First-principles data

initially adsorbate-free TiN(100) slab with O added at an areal density of 8.4 nm⁻², recoil ejection of Ti from the surface, single MD trajectory, 19.31 eV outward normal recoil of Ti (1 Ti-N, 4 Ti-O surface bonds, depth 0.25 Å below the top atom), cell area 0.71 nm², 0 K by r2SCAN molecular dynamics => ΔE$_{pot}$(t = 62.88 fs) 14.17 eV, ΔE$_{pot}$(t = 79.63 fs) 14.99 eV, ΔE$_{pot}$(t = 96.47 fs) 15.32 eV, ΔE$_{pot}$(t = 116.12 fs) 15.33 eV
clean amorphous Al$_2$O$_3$ surface, one impact of a neutral 35 eV Ar atom, normal incidence, impact parameters 0.79 Å to O (0.6 Å deep) and 0.88 Å to Al (1.2 Å deep), slab at 0 K, depth measured from the topmost host atom, positive inward by r2SCAN molecular dynamics (remark: one trajectory, not a mean; a learned potential made the glass) => ΔE$_{pot}$(t = 1 fs) -0.02 eV, ΔE$_{pot}$(t = 6 fs) 0.14 eV, ΔE$_{pot}$(t = 11 fs) 1.58 eV, ΔE$_{pot}$(t = 16.1 fs) 7.30 eV, ΔE$_{pot}$(t = 23 fs) 15.86 eV, ΔE$_{pot}$(t = 24.3 fs) 17.59 eV
H/Si(111) with one H atop every surface Si atom, recoil ejection of SiH from the surface, SiH fragment recoiling as a whole at 10.3 eV, direction 50° from the outward surface normal with azimuth drawn at random among open ones, held by 3 Si-Si bonds, Si 1.50 Å down from the highest atom, 1.15 nm² cell, 0 K, one trajectory by r2SCAN molecular dynamics => ΔE$_{pot}$(t = 9.97 fs) 2.05 eV, ΔE$_{pot}$(t = 21.55 fs) 4.52 eV, ΔE$_{pot}$(t = 34.84 fs) 5.49 eV, ΔE$_{pot}$(t = 53.13 fs) 6.00 eV, ΔE$_{pot}$(t = 72.89 fs) 6.57 eV, ΔE$_{pot}$(t = 92.88 fs) 6.93 eV
fluorinated monoclinic HfO$_2$($\bar{1}$11) with 18.3 × 10¹⁴ F atoms/cm², recoil ejection of HfF from the surface, 12.42 eV kick of the HfF group as a whole away from the surface along its normal, attached through 4 Hf-O and 4 Hf-F bonds, Hf 2.02 Å below the topmost atom, 1.31 nm² cell at 0 K, one trajectory by r2SCAN molecular dynamics (remark: may be off, as the trajectory didn't conserve energy well) => ΔE$_{pot}$(t = 15.71 fs) 0.80 eV, ΔE$_{pot}$(t = 32.27 fs) 1.42 eV, ΔE$_{pot}$(t = 47.99 fs) 2.41 eV, ΔE$_{pot}$(t = 67.23 fs) 3.68 eV, ΔE$_{pot}$(t = 85.19 fs) 4.97 eV, ΔE$_{pot}$(t = 109.19 fs) 5.78 eV
bare Al(100), recoil ejection of Al from the surface, kick along the outward normal to the Al atom, which has 12 Al-Al bonds to the surface and lies 2.03 Å below the highest atom, 1.27 nm² cell at 0 K, one trajectory after a recoil of 12.36 eV by r2SCAN molecular dynamics => ΔE$_{pot}$(t = 5.79 fs) 0.76 eV, ΔE$_{pot}$(t = 11.97 fs) 3.00 eV, ΔE$_{pot}$(t = 17.89 fs) 4.61 eV, ΔE$_{pot}$(t = 26.33 fs) 3.43 eV, ΔE$_{pot}$(t = 35.3 fs) 2.26 eV, ΔE$_{pot}$(t = 42.75 fs) 3.07 eV
(100) face of Si$_{0.5}$Ge$_{0.5}$ with a dimer reconstruction of 2×1 periodicity and one chemisorbed chlorine per dimer atom, one impact of a neutral 25 eV Ar atom, incident along the surface normal, aim point 0.1 Å from the topmost Si, trajectory 0.64 Å from Cl (1.9 Å above the top) and 0.10 Å from a top Si, T = 0 K, depth measured down from the topmost host atom (negative above) by r2SCAN molecular dynamics (remark: one trajectory, not a mean) => ΔE$_{pot}$(t = 43.1 fs) 2.68 eV, ΔE$_{pot}$(t = 60.6 fs) 7.13 eV, ΔE$_{pot}$(t = 129.9 fs) 16.62 eV, ΔE$_{pot}$(t = 255.3 fs) 12.63 eV, ΔE$_{pot}$(t = 381.3 fs) 10.27 eV, ΔE$_{pot}$(t = 465.3 fs) 9.98 eV